H3Li2Na (space group P-3m1)
functional: DFT (PBEsol)
atomic volume: 9.8 Å3/atom

CHfNZr (space group P3m1), substitutional Na impurity at the Hf site, substituted fraction x = 1/9
functional: DFT (PBEsol)
substitution energy: 5.09 eV